HSE06 hybrid DFT gives Sc6TaNbO2 (Fm-3m) an electronic density of states near the Fermi level (within about 0.2 eV) of 0.975 states/eV per atom.
HSE12s predicts that ordered LaIn0.5Ga1.5Al2 (#38) (+1.6% uniaxial strain along [001], other dimensions held) has an electronic density of states near the Fermi level (within about 0.2 eV) of 0.445 states/eV per atom, an E(ε) − E(0) of 1.963 meV per atom and a σ_uniaxial (tensile > 0) of 1.740 GPa.
PBEsol+SOC gives NbRuIrCo (#47) (+0.8% biaxial strain in the (001) plane) an electronic density of states near the Fermi level (within about 0.2 eV) of 0.864 states/eV per atom and an average v_F of 3.947 10⁵ m/s.
HSE06 hybrid DFT predicts that Nb3Ni2 (I4/mmm) has an electronic density of states near the Fermi level (within about 0.2 eV) of 0.728 states/eV per atom.